Relaxed structures from a DFT study of these cases:
- the reaction Zn* + F* + HCl(g) → ZnCl* + HF(g) at a top Zn atom (originally bonded to 5 F) on ZnF2(101)
- the reaction ZnCl* + F* → Zn vacancy + ZnFCl(g) at a top Zn atom (originally bonded to 5 F) on ZnF2(101)
- the reaction Zn* + 2 F* → Zn vacancy + ZnF2(g) at a top Zn atom (originally bonded to 5 F) on ZnF2(101)
- the reaction Zn* + 2 F* + HCl(g) → Zn vacancy + ZnFCl(g) + HF(g) at a top Zn atom (originally bonded to 5 F) on ZnF2(101)
- the etch reaction ZnF2(s) + HCl(g) → ZnFCl(g) + HF(g) of bulk ZnF2 (P42/mnm)
- the reaction Zn* + F* + SiCl4(g) → ZnCl* + SiFCl3(g) at a top Zn atom (originally bonded to 5 F) on ZnF2(101)
- the reaction Zn* + 2 F* + SiCl4(g) → Zn vacancy + ZnFCl(g) + SiFCl3(g) at a top Zn atom (originally bonded to 5 F) on ZnF2(101)
- a top Zn atom (originally bonded to 5 F) carrying 1 Cl (the surface has 1 F fewer) on ZnF2(101)

They can include metastable forms and reference structures, such as a clean host or a free molecule. Learned potentials proposed many of the starting structures, and made any amorphous part.

A slab (80 F and 40 Zn atoms), relaxed in r2SCAN+rVV10 with the first 20 atoms held:
120
Lattice="10.9191 0 0 -1.7842 12.0526 0 0 0 30" pbc="T T F"
F 0.823 0.425 6
F 6.703 0.678 6
F 4.835 2.836 6.001
F -0.206 3.088 6.001
F 8.846 5.247 6
F 3.805 5.499 6
F 1.936 7.656 6.001
F 7.816 7.91 6.001
F 5.948 10.068 6
F 0.908 10.32 6
Zn 4.981 1.09 6.784
Zn 1.267 2.139 6.784
Zn 8.992 3.501 6.785
Zn 5.278 4.55 6.784
Zn 2.083 5.91 6.784
Zn 9.289 6.961 6.784
Zn 6.094 8.322 6.785
Zn 2.38 9.37 6.784
Zn -0.814 10.732 6.784
Zn 6.392 11.782 6.784
F 3.058 1.209 7.422
F 8.973 1.483 7.422
F 7.069 3.62 7.423
F 2.064 3.893 7.422
F 0.16 6.029 7.423
F 6.075 6.304 7.422
F 4.171 8.441 7.422
F -0.833 8.714 7.422
F 8.182 10.851 7.422
F 3.177 11.125 7.421
F 5.692 1.319 8.641
F 0.73 1.618 8.641
F 9.703 3.73 8.642
F 4.741 4.029 8.641
F 2.795 6.141 8.641
F 8.752 6.44 8.642
F 6.806 8.551 8.642
F 1.843 8.85 8.641
F -0.102 10.962 8.641
F 5.854 11.261 8.641
Zn 2.397 0.659 9.302
Zn 9.769 1.807 9.302
Zn 6.408 3.068 9.302
Zn 2.86 4.218 9.302
Zn -0.501 5.479 9.302
Zn 6.871 6.629 9.302
Zn 3.51 7.89 9.302
Zn -0.037 9.039 9.302
Zn 7.521 10.301 9.302
Zn 3.974 11.449 9.301
F 7.954 2.037 10.07
F 3.045 2.368 10.071
F 1.046 4.448 10.072
F 7.056 4.779 10.071
F 5.057 6.859 10.071
F 0.147 7.189 10.071
F 9.068 9.269 10.071
F 4.159 9.6 10.07
F 2.16 11.681 10.072
F 8.169 12.01 10.071
F 1.637 0.17 11.16
F 10.558 2.249 11.16
F 5.648 2.578 11.159
F 3.649 4.659 11.159
F 9.659 4.991 11.161
F 7.66 7.07 11.16
F 2.75 7.4 11.16
F 0.751 9.48 11.161
F 6.761 9.811 11.16
F 4.763 11.891 11.159
Zn 10.743 0.399 11.93
Zn 7.195 1.548 11.929
Zn 3.834 2.81 11.929
Zn 0.287 3.958 11.93
Zn 7.845 5.22 11.929
Zn 4.297 6.369 11.929
Zn 0.937 7.63 11.93
Zn 8.308 8.78 11.929
Zn 4.947 10.041 11.93
Zn 1.4 11.19 11.929
F 8.862 0.588 12.59
F 3.899 0.887 12.59
F 1.954 2.999 12.589
F 7.909 3.297 12.59
F 5.965 5.41 12.589
F 1.001 5.708 12.59
F -0.943 7.82 12.589
F 5.012 8.118 12.59
F 3.068 10.231 12.59
F 9.023 10.529 12.59
F 0.621 0.725 13.809
F 6.533 0.996 13.808
F 4.631 3.135 13.808
F -0.375 3.408 13.808
F 8.641 5.545 13.81
F 3.636 5.817 13.807
F 1.734 7.957 13.809
F 7.647 8.228 13.808
F 5.745 10.366 13.809
F 0.738 10.639 13.807
Zn 8.326 0.065 14.447
Zn 4.613 1.114 14.446
Zn 1.419 2.476 14.446
Zn 8.623 3.526 14.447
Zn 5.429 4.886 14.446
Zn 1.716 5.935 14.447
Zn 9.44 7.296 14.446
Zn 5.726 8.347 14.446
Zn 2.531 9.707 14.446
Zn -1.182 10.756 14.447
F 2.894 1.53 15.231
F 8.766 1.779 15.231
F 6.903 3.94 15.231
F 1.86 4.189 15.231
F -0.004 6.35 15.23
F 5.866 6.6 15.23
F 4.007 8.762 15.232
F -1.038 9.009 15.23
F 8.017 11.171 15.231
F 2.97 11.42 15.231

A slab (1 Cl, 79 F and 40 Zn atoms), relaxed in r2SCAN+rVV10 with the first 20 atoms held:
120
Lattice="10.9191 0 0 -1.7842 12.0526 0 0 0 30" pbc="T T F"
F 0.823 0.425 6
F 6.703 0.678 6
F 4.835 2.836 6.001
F -0.206 3.088 6.001
F 8.846 5.247 6
F 3.805 5.499 6
F 1.936 7.656 6.001
F 7.816 7.91 6.001
F 5.948 10.068 6
F 0.908 10.32 6
Zn 4.981 1.09 6.784
Zn 1.267 2.139 6.784
Zn 8.992 3.501 6.785
Zn 5.278 4.55 6.784
Zn 2.083 5.91 6.784
Zn 9.289 6.961 6.784
Zn 6.094 8.322 6.785
Zn 2.38 9.37 6.784
Zn -0.814 10.732 6.784
Zn 6.392 11.782 6.784
F 3.055 1.214 7.425
F 8.97 1.488 7.421
F 7.066 3.626 7.423
F 2.062 3.899 7.422
F 0.156 6.037 7.419
F 6.072 6.31 7.418
F 4.167 8.449 7.425
F -0.837 8.723 7.424
F 8.177 10.858 7.422
F 3.171 11.13 7.428
F 5.687 1.324 8.644
F 0.73 1.626 8.644
F 9.699 3.735 8.642
F 4.737 4.037 8.642
F 2.788 6.148 8.642
F 8.747 6.446 8.641
F 6.8 8.556 8.644
F 1.842 8.859 8.643
F -0.101 10.971 8.643
F 5.848 11.264 8.642
Zn 2.397 0.663 9.308
Zn 9.768 1.811 9.299
Zn 6.401 3.074 9.303
Zn 2.859 4.225 9.301
Zn -0.506 5.487 9.296
Zn 6.867 6.633 9.299
Zn 3.506 7.897 9.304
Zn -0.034 9.054 9.305
Zn 7.515 10.307 9.303
Zn 3.969 11.454 9.306
F 7.949 2.036 10.064
F 3.043 2.373 10.072
F 1.042 4.455 10.063
F 7.054 4.783 10.067
F 5.05 6.855 10.062
F 0.145 7.201 10.062
F 9.067 9.277 10.066
F 4.145 9.606 10.085
F 2.162 11.695 10.094
F 8.172 12.015 10.068
F 1.644 0.183 11.171
F 10.549 2.255 11.158
F 5.638 2.581 11.159
F 3.641 4.661 11.164
F 9.658 5.007 11.156
F 7.654 7.077 11.154
F 2.748 7.405 11.163
F 0.757 9.493 11.17
F 6.76 9.826 11.163
F 4.757 11.889 11.161
Zn 10.738 0.402 11.929
Zn 7.198 1.552 11.92
Zn 3.825 2.806 11.932
Zn 0.283 3.966 11.918
Zn 7.843 5.229 11.925
Zn 4.296 6.371 11.924
Zn 0.927 7.63 11.917
Zn 8.308 8.788 11.921
Zn 4.942 10.046 11.938
Zn 1.404 11.202 11.952
F 8.856 0.577 12.587
F 3.908 0.894 12.635
F 1.943 3.005 12.581
F 7.911 3.305 12.576
F 5.961 5.412 12.586
F 1.003 5.712 12.584
F -0.951 7.813 12.577
F 5.033 8.118 12.562
F 9.038 10.529 12.583
F 3.073 10.253 12.654
F 0.599 0.729 13.804
F 6.532 1.018 13.778
F 4.622 3.153 13.813
F -0.391 3.42 13.797
F 8.63 5.546 13.811
F 3.64 5.832 13.812
F 1.697 7.961 13.802
F 7.656 8.237 13.797
F 5.728 10.355 13.823
F 0.749 10.662 13.831
Zn 8.302 0.071 14.449
Zn 1.366 2.507 14.439
Zn 8.603 3.533 14.441
Zn 5.424 4.905 14.449
Zn 1.71 5.954 14.443
Zn 9.435 7.304 14.442
Zn 5.74 8.33 14.427
Zn -1.19 10.772 14.448
Zn 4.609 1.195 14.488
Zn 2.516 9.669 14.484
F 2.841 1.585 15.209
F 8.758 1.788 15.221
F 6.879 3.923 15.228
F 1.84 4.216 15.229
F -0.017 6.358 15.228
F 5.926 6.596 15.231
F 3.983 8.614 15.165
F -1.036 9.022 15.219
F 8 11.175 15.219
Cl 3.102 11.441 15.841

A slab (1 Cl, 79 F and 40 Zn atoms), relaxed in r2SCAN+rVV10 with the first 20 atoms held:
120
Lattice="10.9191 0 0 -1.7842 12.0526 0 0 0 30" pbc="T T F"
F 0.823 0.425 6
F 6.703 0.678 6
F 4.835 2.836 6.001
F -0.206 3.088 6.001
F 8.846 5.247 6
F 3.805 5.499 6
F 1.936 7.656 6.001
F 7.816 7.91 6.001
F 5.948 10.068 6
F 0.908 10.32 6
Zn 4.981 1.09 6.784
Zn 1.267 2.139 6.784
Zn 8.992 3.501 6.785
Zn 5.278 4.55 6.784
Zn 2.083 5.91 6.784
Zn 9.289 6.961 6.784
Zn 6.094 8.322 6.785
Zn 2.38 9.37 6.784
Zn -0.814 10.732 6.784
Zn 6.392 11.782 6.784
F 3.057 1.224 7.43
F 8.967 1.487 7.421
F 7.063 3.627 7.433
F 2.061 3.899 7.426
F 0.153 6.04 7.414
F 6.066 6.31 7.42
F 4.17 8.457 7.433
F -0.842 8.724 7.424
F 8.179 10.858 7.422
F 3.171 11.132 7.433
F 5.692 1.322 8.646
F 0.723 1.623 8.641
F 9.695 3.734 8.639
F 4.73 4.031 8.643
F 2.795 6.149 8.642
F 8.735 6.443 8.637
F 6.808 8.549 8.64
F 1.845 8.858 8.639
F -0.082 10.974 8.634
F 5.849 11.257 8.639
Zn 2.398 0.68 9.306
Zn 9.76 1.813 9.294
Zn 6.379 3.072 9.32
Zn 2.861 4.224 9.314
Zn -0.516 5.49 9.288
Zn 6.859 6.626 9.302
Zn 3.508 7.905 9.312
Zn -0.036 9.054 9.297
Zn 7.519 10.295 9.298
Zn 3.982 11.449 9.311
F 1.035 4.458 10.048
F 7.939 2.043 10.069
F 3.033 2.378 10.11
F 7.033 4.778 10.08
F 5.049 6.863 10.072
F 0.139 7.2 10.05
F 9.076 9.29 10.082
F 4.137 9.617 10.114
F 2.18 11.727 10.097
F 8.144 12.015 10.066
F 1.622 0.138 11.131
F 10.54 2.249 11.144
F 9.642 5.011 11.139
F 0.788 9.48 11.14
F 6.751 9.806 11.143
F 5.616 2.562 11.195
F 3.628 4.667 11.176
F 7.646 7.075 11.156
F 2.748 7.409 11.162
F 4.779 11.902 11.176
Zn 10.741 0.391 11.904
Zn 7.213 1.564 11.92
Zn 0.276 3.973 11.887
Zn 7.83 5.232 11.935
Zn 4.294 6.378 11.937
Zn 0.925 7.626 11.906
Zn 8.291 8.782 11.932
Zn 1.421 11.19 11.905
Zn 3.807 2.831 12.003
Zn 4.968 10.063 11.98
F 8.866 0.592 12.613
F 1.895 2.99 12.602
F 7.929 3.306 12.58
F 5.945 5.398 12.6
F 0.995 5.719 12.566
F -0.945 7.835 12.57
F 5.015 8.129 12.588
F 8.96 10.533 12.623
F 3.746 0.902 12.706
F 3.1 10.305 12.684
F 0.697 10.64 13.724
F 0.56 0.723 13.779
F -0.398 3.504 13.759
F 8.635 5.555 13.793
F 3.601 5.885 13.809
F 1.695 7.955 13.804
F 7.673 8.195 13.813
F 5.906 10.326 13.808
F 4.429 3.229 13.882
Cl 6.438 1.061 14.209
Zn 1.693 5.922 14.433
Zn 9.449 7.292 14.434
Zn 5.748 8.342 14.445
Zn -1.144 10.74 14.445
Zn 8.556 0.061 14.52
Zn 1.25 2.521 14.454
Zn 8.614 3.551 14.459
Zn 5.374 4.878 14.461
Zn 2.471 9.641 14.481
Zn 4.192 0.935 14.642
F 9.071 1.843 15.218
F 6.911 3.99 15.23
F 1.821 4.197 15.243
F -0.02 6.333 15.23
F 5.843 6.593 15.226
F 4.036 8.809 15.212
F -0.984 8.993 15.22
F 2.584 1.52 15.414
F 8.137 11.147 15.379
F 2.531 11.264 15.491

A slab (1 Cl, 79 F and 40 Zn atoms), relaxed in r2SCAN+rVV10 with the first 20 atoms held:
120
Lattice="10.9191 0 0 -1.7842 12.0526 0 0 0 30" pbc="T T F"
F 0.823 0.425 6
F 6.703 0.678 6
F 4.835 2.836 6.001
F -0.206 3.088 6.001
F 8.846 5.247 6
F 3.805 5.499 6
F 1.936 7.656 6.001
F 7.816 7.91 6.001
F 5.948 10.068 6
F 0.908 10.32 6
Zn 4.981 1.09 6.784
Zn 1.267 2.139 6.784
Zn 8.992 3.501 6.785
Zn 5.278 4.55 6.784
Zn 2.083 5.91 6.784
Zn 9.289 6.961 6.784
Zn 6.094 8.322 6.785
Zn 2.38 9.37 6.784
Zn -0.814 10.732 6.784
Zn 6.392 11.782 6.784
F 3.055 1.218 7.423
F 8.957 1.493 7.43
F 7.068 3.636 7.436
F 2.065 3.901 7.429
F 0.157 6.037 7.42
F 6.064 6.31 7.43
F 4.17 8.45 7.428
F -0.837 8.719 7.419
F 8.177 10.859 7.416
F 3.171 11.135 7.425
F 5.699 1.334 8.641
F 0.719 1.623 8.638
F 9.701 3.733 8.639
F 4.746 4.038 8.649
F 2.807 6.153 8.639
F 8.733 6.425 8.634
F 6.798 8.554 8.643
F 1.846 8.848 8.64
F -0.098 10.967 8.637
F 5.849 11.267 8.639
Zn 2.386 0.669 9.297
Zn 9.751 1.816 9.305
Zn 6.41 3.074 9.315
Zn 2.877 4.247 9.312
Zn -0.509 5.482 9.293
Zn 6.857 6.634 9.31
Zn 3.52 7.896 9.317
Zn -0.033 9.044 9.295
Zn 7.516 10.303 9.295
Zn 3.972 11.465 9.301
F 7.953 2.076 10.12
F 3.04 2.385 10.067
F 1.058 4.466 10.063
F 7.018 4.786 10.115
F 5.055 6.862 10.111
F 0.143 7.19 10.056
F 9.071 9.284 10.058
F 4.144 9.619 10.075
F 2.16 11.709 10.074
F 8.161 12.018 10.057
F 10.56 2.255 11.143
F 9.653 4.963 11.141
F 7.684 7.081 11.134
F 0.767 9.483 11.141
F 6.76 9.83 11.15
F 1.636 0.183 11.154
F 5.632 2.578 11.179
F 3.673 4.672 11.197
F 2.754 7.407 11.167
F 4.758 11.915 11.155
Zn 10.725 0.4 11.906
Zn 3.813 2.792 11.916
Zn 0.306 3.959 11.908
Zn 7.857 5.236 11.928
Zn 0.933 7.62 11.909
Zn 8.306 8.793 11.917
Zn 4.943 10.07 11.923
Zn 1.396 11.189 11.915
Zn 7.169 1.564 11.985
Zn 4.293 6.393 12.002
F 8.85 0.62 12.585
F 3.899 0.88 12.62
F 1.941 2.956 12.579
F 1.009 5.699 12.584
F -0.937 7.841 12.562
F 5.038 8.168 12.593
F 3.073 10.268 12.621
F 9.021 10.539 12.58
F 7.824 3.332 12.696
F 6.031 5.567 12.727
F 0.544 0.73 13.781
F 6.506 0.879 13.827
F -0.357 3.406 13.774
F 8.694 5.607 13.751
F 1.648 7.986 13.792
F 7.675 8.258 13.791
F 5.77 10.395 13.798
F 0.735 10.678 13.789
F 3.609 6.035 13.859
Cl 4.612 3.26 14.214
Zn 1.731 5.926 14.449
Zn 9.485 7.341 14.433
Zn 5.752 8.466 14.446
Zn 2.486 9.65 14.444
Zn -1.183 10.792 14.441
Zn 8.341 0.093 14.452
Zn 4.532 0.911 14.525
Zn 1.414 2.434 14.451
Zn 8.733 3.581 14.483
Zn 5.818 5.144 14.654
F 2.723 1.277 15.234
F 8.756 1.806 15.224
F 1.789 4.156 15.225
F 0.01 6.352 15.225
F 3.999 8.755 15.207
F -1.004 9.047 15.224
F 8.008 11.169 15.237
F 6.003 6.837 15.433
F 2.929 11.293 15.363
F 7.272 4.244 15.519

A slab (78 F and 39 Zn atoms), relaxed in r2SCAN+rVV10 with the first 20 atoms held:
117
Lattice="10.9191 0 0 -1.7842 12.0526 0 0 0 30" pbc="T T F"
F 0.823 0.425 6
F 6.703 0.678 6
F 4.835 2.836 6.001
F -0.206 3.088 6.001
F 8.846 5.247 6
F 3.805 5.499 6
F 1.936 7.656 6.001
F 7.816 7.91 6.001
F 5.948 10.068 6
F 0.908 10.32 6
Zn 4.981 1.09 6.784
Zn 1.267 2.139 6.784
Zn 8.992 3.501 6.785
Zn 5.278 4.55 6.784
Zn 2.083 5.91 6.784
Zn 9.289 6.961 6.784
Zn 6.094 8.322 6.785
Zn 2.38 9.37 6.784
Zn -0.814 10.732 6.784
Zn 6.392 11.782 6.784
F 3.063 1.21 7.425
F 8.992 1.477 7.376
F 7.059 3.631 7.425
F 2.058 3.892 7.444
F 0.157 6.033 7.418
F 6.068 6.308 7.435
F 4.177 8.435 7.431
F 8.181 10.832 7.402
F 3.191 11.115 7.404
F -0.838 8.721 7.462
F 5.676 1.314 8.641
F 0.75 1.621 8.645
F 9.715 3.737 8.618
F 4.703 4.052 8.639
F 8.741 6.424 8.638
F 6.812 8.539 8.645
F -0.095 10.986 8.635
F 5.861 11.251 8.644
F 2.779 6.135 8.66
F 1.867 8.866 8.657
Zn 9.789 1.818 9.237
Zn 2.423 0.677 9.325
Zn 6.337 3.101 9.288
Zn -0.503 5.476 9.302
Zn 6.867 6.625 9.32
Zn 3.526 7.879 9.313
Zn 0.005 9.096 9.345
Zn 7.542 10.255 9.27
Zn 3.972 11.428 9.281
Zn 2.843 4.208 9.366
F 7.946 2.062 9.925
F 0.143 7.201 10.04
F 2.16 11.64 10.039
F 8.161 11.993 9.976
F 3.034 2.362 10.133
F 1.011 4.409 10.084
F 7.026 4.788 10.099
F 5.057 6.85 10.107
F 9.12 9.341 10.137
F 4.206 9.59 10.081
F 10.453 2.19 11.13
F 5.633 2.568 11.14
F 9.633 4.957 11.145
F 7.689 7.133 11.147
F 1.623 0.103 11.159
F 3.617 4.62 11.234
F 2.753 7.38 11.165
F 0.827 9.479 11.222
F 6.83 9.844 11.18
F 4.686 11.922 11.163
Zn 7.244 1.602 11.726
Zn 10.689 0.262 11.793
Zn 0.225 3.851 11.936
Zn 7.84 5.283 11.934
Zn 0.918 7.532 11.878
Zn 5.027 10.077 11.923
Zn 1.495 11.245 11.949
Zn 4.273 6.347 11.973
Zn 8.37 8.821 12.003
Zn 3.819 2.746 12.098
F 8.661 0.442 12.404
F 3.863 0.879 12.639
F 7.824 3.296 12.557
F 5.989 5.55 12.637
F 0.978 5.588 12.551
F -0.927 7.771 12.568
F 4.968 8.161 12.638
F 3.174 10.247 12.618
F 1.826 2.837 12.668
F 9.085 10.535 12.789
F -0.077 0.876 13.653
F 4.595 3.382 13.78
F 8.649 5.599 13.766
F 1.647 7.764 13.757
F 5.921 10.402 13.805
F -0.496 3.467 13.854
F 3.54 5.872 13.855
F 7.697 8.228 13.857
F 0.96 10.556 13.881
Zn 2.49 9.403 14.247
Zn 7.118 12.001 14.31
Zn 8.546 3.545 14.418
Zn 1.657 5.609 14.416
Zn 5.771 8.427 14.449
Zn 1.226 2.19 14.472
Zn 5.424 4.952 14.489
Zn 9.535 7.29 14.454
Zn -0.891 10.882 14.716
F 8.319 1.655 14.901
F 1.825 3.855 15.22
F 0.019 6.203 15.233
F -0.844 8.985 15.196
F 4.026 9.044 15.227
F 6.975 4.126 15.309
F 5.744 6.704 15.265
F 1.679 0.542 15.354
F 8.233 11.053 15.47

A slab (78 F and 39 Zn atoms), relaxed in r2SCAN+rVV10 with the first 20 atoms held:
117
Lattice="10.9191 0 0 -1.7842 12.0526 0 0 0 30" pbc="T T F"
F 0.823 0.425 6
F 6.703 0.678 6
F 4.835 2.836 6.001
F -0.206 3.088 6.001
F 8.846 5.247 6
F 3.805 5.499 6
F 1.936 7.656 6.001
F 7.816 7.91 6.001
F 5.948 10.068 6
F 0.908 10.32 6
Zn 4.981 1.09 6.784
Zn 1.267 2.139 6.784
Zn 8.992 3.501 6.785
Zn 5.278 4.55 6.784
Zn 2.083 5.91 6.784
Zn 9.289 6.961 6.784
Zn 6.094 8.322 6.785
Zn 2.38 9.37 6.784
Zn -0.814 10.732 6.784
Zn 6.392 11.782 6.784
F 3.064 1.217 7.42
F 8.987 1.479 7.39
F 7.061 3.633 7.42
F 2.052 3.902 7.43
F 0.15 6.063 7.417
F 6.054 6.32 7.44
F 8.176 10.863 7.444
F 3.171 11.121 7.427
F 4.176 8.468 7.46
F -0.868 8.732 7.472
F 5.701 1.297 8.638
F 0.754 1.609 8.641
F 9.733 3.735 8.619
F 4.71 4.024 8.621
F 2.802 6.143 8.642
F 8.708 6.424 8.624
F 6.832 8.561 8.64
F 1.823 8.83 8.63
F -0.075 10.979 8.625
F 5.838 11.252 8.655
Zn 9.812 1.802 9.249
Zn 2.434 0.668 9.312
Zn 6.347 3.082 9.276
Zn 2.856 4.22 9.337
Zn -0.534 5.518 9.275
Zn 6.847 6.657 9.329
Zn 3.48 7.903 9.336
Zn -0.042 9.09 9.344
Zn 7.513 10.287 9.329
Zn 3.97 11.418 9.308
F 7.974 2.076 9.935
F 1.017 4.486 10.025
F 3.029 2.371 10.101
F 6.981 4.79 10.079
F 5.041 6.901 10.109
F 0.06 7.223 10.101
F 2.189 11.702 10.093
F 8.123 12.016 10.066
F 9.093 9.391 10.213
F 4.087 9.614 10.173
F 1.609 0.074 11.107
F 10.532 2.213 11.143
F 5.659 2.502 11.122
F 9.567 4.955 11.098
F 7.7 7.107 11.147
F 0.881 9.491 11.13
F 3.682 4.626 11.167
F 2.697 7.351 11.166
F 6.699 9.799 11.175
F 4.727 11.884 11.247
Zn 7.305 1.539 11.715
Zn 0.219 3.97 11.817
Zn 10.777 0.323 11.888
Zn 7.775 5.228 11.906
Zn 0.885 7.656 11.942
Zn 3.861 2.747 12.03
Zn 4.247 6.356 11.954
Zn 8.258 8.838 12.039
Zn 4.922 10.051 12.049
Zn 1.477 11.247 11.973
F 8.82 0.593 12.531
F 1.882 3.091 12.526
F 0.896 5.696 12.55
F 7.773 3.234 12.573
F 5.953 5.517 12.63
F 3.744 0.919 12.678
F -0.971 7.898 12.687
F 4.922 8.144 12.654
F 3.106 10.315 12.883
F 8.693 10.634 12.881
F 0.561 10.46 13.571
F 10.372 3.456 13.727
F 0.555 0.863 13.757
F 4.555 3.349 13.768
F 8.544 5.443 13.756
F 3.548 5.882 13.825
F 1.649 7.851 13.824
F 7.56 8.111 13.808
F 5.992 10.379 13.874
Zn 1.167 2.541 14.267
Zn 7.411 11.733 14.298
Zn 8.519 3.3 14.418
Zn 1.691 5.785 14.391
Zn 9.386 7.051 14.431
Zn 5.453 4.864 14.476
Zn 5.692 8.313 14.488
Zn 2.333 9.548 14.578
F 8.749 1.462 15.002
Zn -0.6 10.282 15.124
F 1.863 3.969 15.213
F -0.016 6.079 15.176
F 4.041 8.98 15.243
F 6.947 3.892 15.282
F 5.762 6.567 15.3
F 9.632 8.552 15.54
F 8.712 11.179 15.584
F 1.156 10.134 15.967

A slab (78 F and 39 Zn atoms), relaxed in r2SCAN+rVV10 with the first 20 atoms held:
117
Lattice="10.9191 0 0 -1.7842 12.0526 0 0 0 30" pbc="T T F"
F 0.823 0.425 6
F 6.703 0.678 6
F 4.835 2.836 6.001
F -0.206 3.088 6.001
F 8.846 5.247 6
F 3.805 5.499 6
F 1.936 7.656 6.001
F 7.816 7.91 6.001
F 5.948 10.068 6
F 0.908 10.32 6
Zn 4.981 1.09 6.784
Zn 1.267 2.139 6.784
Zn 8.992 3.501 6.785
Zn 5.278 4.55 6.784
Zn 2.083 5.91 6.784
Zn 9.289 6.961 6.784
Zn 6.094 8.322 6.785
Zn 2.38 9.37 6.784
Zn -0.814 10.732 6.784
Zn 6.392 11.782 6.784
F 3.055 1.208 7.424
F 8.978 1.468 7.409
F 7.079 3.629 7.42
F 2.08 3.889 7.389
F 0.153 6.032 7.422
F 6.056 6.308 7.45
F 4.17 8.464 7.433
F -0.844 8.717 7.447
F 8.196 10.861 7.459
F 3.156 11.132 7.457
F 5.724 1.334 8.617
F 0.717 1.592 8.644
F 9.712 3.696 8.638
F 4.762 4.027 8.638
F 2.836 6.156 8.614
F 8.709 6.427 8.624
F 1.823 8.839 8.643
F -0.071 10.958 8.635
F 5.85 11.227 8.627
F 6.812 8.541 8.651
Zn 2.401 0.642 9.302
Zn 9.772 1.751 9.29
Zn 6.441 3.09 9.305
Zn 2.899 4.24 9.253
Zn -0.578 5.483 9.279
Zn 3.504 7.911 9.308
Zn -0.039 9.067 9.341
Zn 7.512 10.288 9.331
Zn 3.986 11.495 9.326
Zn 6.856 6.624 9.362
F 1.055 4.485 9.934
F 7.988 2.053 10.047
F 2.998 2.382 10.024
F 7.027 4.784 10.133
F 5.044 6.905 10.118
F 0.087 7.191 10.067
F 9.073 9.291 10.122
F 4.09 9.631 10.105
F 2.187 11.769 10.155
F 8.1 11.999 10.163
F 1.566 0.119 11.125
F 5.637 2.501 11.083
F 3.617 4.653 11.138
F 9.665 4.929 11.135
F 2.688 7.331 11.126
F 4.907 11.91 11.112
F 10.507 2.213 11.215
F 7.683 7.03 11.201
F 0.8 9.497 11.208
F 6.736 9.751 11.175
Zn 0.371 3.916 11.704
Zn 3.859 2.754 11.829
Zn 7.314 1.622 11.921
Zn 4.249 6.356 11.943
Zn 0.875 7.552 11.89
Zn 4.929 10.082 11.918
Zn 10.737 0.387 12.032
Zn 8.283 8.755 11.98
Zn 1.361 11.253 11.99
Zn 7.854 5.172 12.077
F 1.87 2.963 12.513
F 0.889 5.583 12.588
F -0.933 7.884 12.631
F 4.816 8.157 12.647
F 3.544 0.974 12.739
F 7.833 3.326 12.651
F 5.888 5.475 12.682
F 3.069 10.374 12.657
F 9.04 10.531 12.651
F 8.937 0.664 12.854
F 6.399 0.968 13.549
F 4.424 3.237 13.677
F 1.673 7.789 13.71
F 8.545 5.782 13.816
F 7.574 8.362 13.836
F 5.708 10.353 13.788
F 0.939 0.653 13.876
F 3.501 5.803 13.85
F 0.827 10.56 13.977
Zn 2.423 2.02 14.249
Zn 2.419 9.454 14.271
Zn 1.633 5.555 14.435
Zn 5.673 8.393 14.442
Zn 5.283 4.951 14.501
Zn 9.495 7.272 14.491
Zn -1.219 10.75 14.513
Zn 8.11 0.016 14.58
F 1.834 3.727 15.028
Zn 5.578 1.841 15.114
F 8.018 11.394 15.23
F 0.088 6.278 15.257
F 5.716 6.68 15.265
F -1.069 8.997 15.275
F 3.932 9.01 15.255
F 3.754 1.323 15.461
F 5.962 3.637 15.681
F 7.038 0.793 15.942
